According to rev-vdW-DF2, the ligand-dissociation step Ru(cyclo[CH$_2$CHCHCHCHCH])(CO)$_3$* ⟶ Ru(CO)$_3$* + cyclo[CH$_2$CHCHCHCHCH]* at the Ru(10$\bar{1}$1) surface (remark: this method puts whole depositions too far uphill; a ligand is bound by another atom than usual) has a reaction energy (each species adsorbed separately) of -0.54 eV.

According to ωB97M-V/SMD//B3LYP-D4, the aqueous cleavage of the Si-O bond of Si(CH3)(OH)2-OSiH3 (a cluster model of a low-k organosilicate) by water (helped by H2PO4⁻) (3 further explicit waters, etchant at 1 mol/L, associative path) (remark: this method missed its lab check; in ωB97M-V/SMD it lies below a neighboring minimum, so is no barrier from that side) has a Gibbs energy of the first transition state relative to the separated reactants (Si-O forms and H transfer, 25 °C) of 70.7 kJ/mol and a Gibbs energy of the second transition state relative to the separated reactants (Si-O breaks and H transfer, 25 °C) of 80.6 kJ/mol.

At the PBEsol on HSE06 geometries level, substitutional Ge on the Hf site in ZrHfO$_4$ (Pc, #7) (polar orthorhombic phase, Hf and Zr in alternate (001) planes, charge +1, spin 1/2, about C1 symmetry, nucleus: Hf with 7 O at 2.01 to 2.60 Å, 2.6 Å from the atom with the most spin) shows a net spin on the atom (in its Voronoi cell) of -0.003 electrons.

At the PBEsol level, polar orthorhombic (Pca21) HfO2 with C on 3.12% of the cation sites (stress-free, one quasi-random Hf31CO64 cell, single domain, axis 1 the long one and 3 along the polarization as counted from fluorite) (remark: not checked against measurements) shows an elastic constant C44 of 83 GPa, an elastic constant C55 of 84 GPa and an elastic constant C66 of 120 GPa.

According to B2GP-PLYP-D3(BJ)//ωB97X-D3(BJ), gaseous GeMe⁻ (triplet, anion of: methylgermanium) (remark: the singlet is spin-contaminated, so the true gap is probably about twice this) has an electronic energy of the singlet relative to the triplet of 0.23 eV.

At the B3LYP-D4/C-PCM level, the first transition state in the aqueous cleavage of the B-O bond of B(OH)2-OSi(OH)3 (a cluster model of borosilicate glass) by HF with acetic acid (3 further explicit waters, etchant at 1 mol/L, its parts already together, associative path; at this point: B-F forms) shows a B-O distance (bond to the leaving group) of 1.406 Å, a magnitude of the imaginary frequency of 233 cm-1, a B-F distance (forming bond) of 1.917 Å and an angle between the forming bond and the bond to the leaving group of 98 degrees.

At the HSE06 level, substitutional Na on the Hf site in monoclinic HfO$_2$ (charge -2, spin 1/2, about C1 symmetry, nucleus: Hf with 7 O at 2.03 to 2.31 Å, 2.04 Å from the atom with the most spin) (remark: this charge is never the stable one; the isotropic part lacks core polarization) shows a principal ¹⁷⁷Hf hyperfine value (smallest in size) of -22.9 MHz, a principal ¹⁷⁷Hf hyperfine value (middle in size) of -25.2 MHz and a principal ¹⁷⁷Hf hyperfine value (largest in size) of -26.8 MHz.

At the r2SCAN level, Ni substituting for W at the Σ9 (114)[1-10] symmetric tilt grain boundary in bcc W (GB coverage: 1 Ni/(0.21 nm²), loading: tension along the GB normal, T: 0 K, lateral lattice: fixed, bicrystal: 34 sites, min. width: 4.5 Å, GB spacing: 13 Å) (remark: not checked against measurements; too small to tell from the scatter between runs) shows a change in the ideal tensile strength from the clean boundary's of -8.4 %.

At the rev-vdW-DF2 level, In in place of one Nb atom 2.2 Å below the Nb(110) surface (remark: this method missed its lab check on pure metals) shows a substitution energy (In taken from gaseous InH3 minus 3/2 H2, Nb returned to solid Nb) of -1.77 eV and a segregation energy (from the like site 4.6 Å deep, negative if this site is favored) of 0.49 eV.

According to r2SCAN+rVV10, the band of the bend of NH bonded to two Si (mixed with the antisymmetric Si-N stretch of NH bonded to two Si; 9 modes per cell) on β-Si3N4(0001) with 6.0 F and 6.0 NH per nm² (1.5 nm² supercell) (remark: such values missed their lab check in r2SCAN+rVV10) has a harmonic wavenumber (intensity-weighted mean) of 1181 cm-1 and a harmonic wavenumber with D in place of H of 1056 cm-1.

According to transition-state theory on ωB97M-V//r2SCAN+rVV10, the reaction Ru(C5H5)* + H2 → RuH(C5H5)* + H* (with that H on an atom that held the fragment) on methylated amorphous SiO2 (a model of SiOCH), with 2.8 Si-CH3 and 1.4 OH per nm², carrying the product of O-H* + RuCp2 → O-Ru(C5H5)* + CpH (1.45 nm² surface unit cell, gas-phase pressure of 10 Pa) (remark: not checked against measurements; one patch of a glass that a learned potential made; the slab may have a lower form) has a log10 of the rate constant of the reaction from the adsorbed state in s⁻¹ (250 °C) of 4.1.

At the B3LYP-D4/C-PCM level, the third transition state in the aqueous oxidation of the Ga-As bond of Ga(OH)2(H2O)-AsH2 (a cluster model of GaAs) by Br2 (3 further explicit waters, etchant at 1 mol/L, multistep oxidation; at this point: Ga-Br forms, Ga-As breaks and As-Br breaks) shows a Ga-As distance (bond to the leaving group) of 2.649 Å, a magnitude of the imaginary frequency of 46 cm-1, a Ga-Br distance (forming bond) of 2.712 Å and an angle between the forming bond and the bond to the leaving group of 71 degrees.

At the r2SCAN ΔSCF on r2SCAN+rVV10 geometries level, a Si atom (in C4H13N2Si; bonded to H and 2 N, and to Si of the surface) of reacted SiH(NMe2)3 (split into C4H13N2Si (on Si) and C2H6N (on Si)) on bare Si(100), with buckled dimers (p(2×2)) (coverage 0.85 per nm²) (remark: its lab check passed, but had no case like this; other products may be lower) shows a core-level Si 2p3/2 binding energy (from the vacuum level of the adsorbate-free surface, calibrated to one measured line) of 106.23 eV, a core-level Si 2p3/2 binding-energy shift (relative to the substrate's own line) of 1.99 eV, an initial-state part of the Si 2p3/2 shift (relative to the substrate's own line) of 1.14 eV and a final-state (screening) part of the Si 2p3/2 shift (relative to the substrate's own line) of 0.85 eV.

At the ωB97M-V//ωB97X-D3(BJ) level, the Ag⁺ + O$_2$CH⁻ ion-pair channel in electron collisions with gas-phase Ag(O$_2$CH) (remark: not checked against measurements) shows a thermochemical threshold energy at 0 K of 7.06 eV.

At the r2SCAN+rVV10 level, a threefold-coordinated C atom (Si_3≡C•) near the interface of SiO$_2$ on polar 4H-SiC faces (0.8 Å into the 4H-SiC from interface 2, the C face, (000-1), of 4H-SiC against SiO2, total charge 0, reaction: C• + H2O → C-OH + H) (remark: one path at one site in one model; the released atom ends up bonded, not free; an end point may not be fully relaxed; not checked against measurements) shows an energy of the transition state relative to the neutral dangling bond alone and H2O in the gas of 2.38 eV and an energy of the final state relative to the neutral dangling bond alone and H2O in the gas of 1.59 eV.

According to scalar-relativistic r2SCAN, an isolated system of one neutral hafnium atom and one neutral rhenium atom (lowest-energy state found, separate α and β spatial orbitals) has a net number of unpaired spins (1.2 Å apart) of 1, a net number of unpaired spins (1.3 Å apart) of 1, a net number of unpaired spins (1.4 Å apart) of 1, a net number of unpaired spins (1.5 Å apart) of 1, a net number of unpaired spins (1.6 Å apart) of 1 and a net number of unpaired spins (1.8 Å apart) of 1.

According to r2SCAN+rVV10, a gain peak (mostly the Si-H stretch of SiH bonded to three C) in the infrared difference spectrum (after less before, reacting groups only, field normal to the surface, 20 cm-1 line width) of the step Si-H* + MoO2Cl2 → Si-MoO2Cl* + HCl on H-terminated 4H-SiC(0001) (one H per surface Si atom) (1.0 nm² supercell) (remark: the product may have lower forms) has a harmonic wavenumber of 2222 cm-1.

At the r2SCAN level, a freestanding 1.79-nm-thick (100)-oriented thin film of Al (Fm$\bar{3}$m, #225) (number of atomic layers N = 9) (remark: this method missed its lab check on elements' work functions) shows a work function of 4.33 eV.

At the scalar-relativistic LDA level, an isolated system of one neutral rubidium atom and one neutral strontium atom (lowest-energy electronic solution found, vs. two non-interacting atoms) (remark: not checked against measurements) shows an interaction energy (3.5 Å apart) of 0.094 eV, an interaction energy (3.75 Å apart) of -0.101 eV and an interaction energy (4 Å apart) of -0.206 eV.

According to PBE0-D3(BJ)/SMD//B3LYP-D4 with 12 explicit outer waters, the aqueous-phase ligand exchange [Co(H$_2$O)$_6$]²⁺ + C$_6$H$_5$O⁻ → [Co(C$_6$H$_5$O)(H$_2$O)$_5$]⁺ + H$_2$O (ligand, in any protonation state: phenolate) (remark: the same calculation in ωB97M-V/SMD missed its lab check; the method's mean absolute error on like measurements is 2.2 log units) has a log10 of the binding constant at 25 °C of 3.9.

According to scalar-relativistic r2SCAN, an isolated system of one neutral gallium atom and one neutral barium atom (lowest-energy state found, separate α and β spatial orbitals) has an expectation value of S² (2.2 Å apart) of 0.76, an expectation value of S² (2.4 Å apart) of 3.76 and an expectation value of S² (2.6 Å apart) of 3.76.

At the harmonic transition-state theory on RPBE//rev-vdW-DF2 level, the reaction Ru(acac)2(CO)2* → Ru(acac)2(CO)* + CO* on Al-terminated RuAl(100) precovered with 1.9 acac per nm² (1.61 nm² cell, acac: acetylacetonate) (remark: the barrier may be too high, as the path starts above the reactants' lowest state; the saddle has no imaginary mode on a rigid slab; any barrier to entering the layer is left out; may be too fast, as any rise to the separated fragments isn't counted) shows a log10 of the reaction probability per collision from the gas (300 °C, if the layer doesn't block it) of -22.0.

According to HSE06 on r2SCAN geometries, an O atom (bonded to 1 In and 2 Zn; 2.60 Å from the defect) at interstitial H (charge -1; as H on metal; nearest metals Zn at 1.6 Å, In at 1.9 Å, Zn at 2.7 Å, Zn at 2.8 Å and Zn at 2.8 Å) in amorphous ternary oxide containing indium and zinc in a mole ratio of 1 to 2 (remark: such values missed their lab check; a learned potential made the glass; the structure isn't a minimum in HSE06; usually not the lowest form at this charge) has a quadrupole coupling C_Q of ¹⁷O of 3.55 MHz.

According to r2SCAN, Ru interstitial in a-Si$_4$O$_5$N$_2$ (+1 charge state, average over supercells) (remark: a learned potential made the glass) has a Bader charge of Ru (at the start of migration) of 0.61 e, a net spin moment (at the start of migration) of 3 μB, a distance from Ru to its nearest atom (at the start of migration) of 2.02 Å and a strain energy of the glass (at the start of migration) of 2.50 eV.